First-principles data

r2SCAN+rVV10 on rescaled r2SCAN geometries gives P trapped at a vacancy of Si in molybdenum disilicide [I4/mmm] (remark: not checked against measurements) a log10 of the vacancies per host atom needed to trap half of the P (100 °C) of -107.4, a log10 of the vacancies per host atom needed to trap half of the P (400 °C) of -59.5 and a log10 of the vacancies per host atom needed to trap half of the P (800 °C) of -37.2. r2SCAN meta-GGA gives P trapped at a vacancy of Nb in niobium disilicide [P6$_{2}$22] (remark: not checked against measurements) a log10 of the vacancies per host atom needed to trap half of the P (100 °C) of -32.7, a log10 of the vacancies per host atom needed to trap half of the P (400 °C) of -18.8 and a log10 of the vacancies per host atom needed to trap half of the P (800 °C) of -12.4. PBEsol on rescaled r2SCAN geometries gives P trapped at a vacancy of Ru in RuO2 [P42/mnm] (remark: not checked against measurements; run without spin, though r2SCAN would give the crystal moments) a log10 of the vacancies per host atom needed to trap half of the P (100 °C) of -74.1, a log10 of the vacancies per host atom needed to trap half of the P (400 °C) of -41.2 and a log10 of the vacancies per host atom needed to trap half of the P (800 °C) of -26.0.